PtBi$_2$ (platinum dibismuthide) [Pnnm, #58] / DFT (r2SCAN) / formation energy: -0.28 eV atom⁻¹